Computed values

TlO₂H (Pmn2₁) by HSE06 => calculated least direct gap 1.17 eV, calculated band gap with spin-orbit coupling 1.14 eV
clinopyroxene MnCaSi₂O₆ by r²SCAN+U+rVV10 => calculated least direct gap 3.83 eV
SbTeS2 (P1) by HSE06 => calculated least direct gap 1.44 eV, calculated band gap with spin-orbit coupling 1.04 eV
clinopyroxene CaZnGe2O6 (C2/c) by HSEsol => calculated least direct gap 4.70 eV, density 4.93 g/cm³, energy above competing phases 25 meV/atom
Mo₂Ca₃O₇ (Cmc2₁) by HSE06 => calculated least direct gap 1.64 eV
bixbyite indium oxide (Ia3̄) by r²SCANh => calculated least direct gap 2.49 eV, density 7.11 g/cm³, energy above competing phases -537 meV/atom; vs measured: band gap 2.9 eV (bixbyite), density 7.18 g/cm³ (cubic, 298 K)
antifluorite K2O (Fm-3m) by HSE06 => calculated least direct gap 3.59 eV, density 2.40 g/cm³, energy above competing phases -139 meV/atom; vs measured: density 2.35 g/cm³ (cubic, 298 K)
CrGaTeO₆ (P4₂nm) by HSE06 => calculated least direct gap 3.49 eV
MgAg₂GeO₄ (I4̄) by HSE06 => calculated least direct gap 2.18 eV, calculated band gap with spin-orbit coupling 1.93 eV
Zn₂MgP₂ (P3̄m1) by HSE06 => calculated least direct gap 2.18 eV
ordered AgGaTe₀.₅Se₁.₅ (C2) by HSE06 => calculated least direct gap 1.36 eV, calculated band gap with spin-orbit coupling 1.26 eV
Pb₂Sb₂Te₅ (P3̄m1) by HSE06 => calculated least direct gap 0.69 eV
HgTe (P3221) by HSE06+D3 => calculated least direct gap 1.10 eV, calculated band gap with spin-orbit coupling 0.78 eV, density 9.32 g/cm³, energy above competing phases 12 meV/atom; vs measured: HgTe (F-43m): band gap 0.0 eV (300 K); HgTe (zincblende, F-43m): band gap 0.0 eV (298 K, zero-gap, direct), density 8.2 g/cm³
ordered BeSnAs₀.₅P₁.₅ (C2) by HSE06 => calculated least direct gap 1.60 eV, calculated band gap with spin-orbit coupling 1.44 eV, density 4.34 g/cm³, energy above competing phases 13 meV/atom
double perovskite calcium orthotellurate by HSE06 => calculated least direct gap 5.74 eV, calculated band gap with spin-orbit coupling 5.46 eV
brannerite-type thorium titanate by HSE06 => calculated least direct gap 4.94 eV
aragonite-type praseodymium borate by HSE06 (remark: 4f levels left out) => calculated least direct gap 6.36 eV, calculated band gap with spin-orbit coupling 6.35 eV
Cr₅N₆ (P6₃/mcm) by HSE06 => calculated least direct gap 0.62 eV
Ca₂PF (Pmmn) by HSE06 => calculated least direct gap 1.90 eV
CuY₃SiSe₇ (P6₃) by HSE06 => calculated least direct gap 2.62 eV, density 5.49 g/cm³, energy above competing phases 2 meV/atom; vs measured: density 5.565 g/cm³ (hexagonal, calculated from X-ray cell)
AlBiTeCl₄ (I4̄) by HSE06 => calculated least direct gap 2.87 eV
CuScSnS3 (Pnma) by HSE06 => calculated least direct gap 1.92 eV, calculated band gap with spin-orbit coupling 1.56 eV
Hg2NiTeO6 (R-3) by HSE06 => calculated least direct gap 1.81 eV, calculated band gap with spin-orbit coupling 1.81 eV
InAuO₂ (R3̄m) by r2SCAN => calculated least direct gap 1.39 eV